CCSD(T)//ωB97X-D3(BJ) run on dissociative electron ionisation of an isolated Mo(CO)(PF3) molecule into Mo(PF3)⁺, neutral CO and 2 outgoing electrons (remark: not checked against measurements; a large triples correction; a ground state's spin is unsure) finished: thermochemical threshold energy at 0 K = 7.97 eV
CCSD(T)//ωB97X-D3(BJ) run on the gas-phase dissociative electron attachment e⁻ + SiMe2(OMe) → SiMe(OMe) + CH3⁻ (remark: not checked against measurements) finished: thermochemical threshold energy at 0 K = 2.10 eV
B2GP-PLYP-D3(BJ)//ωB97X-D3(BJ) run on dissociative electron ionisation of an isolated SiF3(OAc) molecule into SiF3⁺, neutral OAc and 2 outgoing electrons (remark: not checked against measurements) finished: thermochemical threshold energy at 0 K = 14.44 eV
PBE0-D3(BJ)//ωB97X-D3(BJ) run on the gas-phase dissociative electron attachment e⁻ + SiF3(Me-amd) → SiF2(Me-amd) + F⁻, Me-amd: N,N'-dimethylacetamidinato (remark: not checked against measurements) finished: thermochemical threshold energy at 0 K = 3.44 eV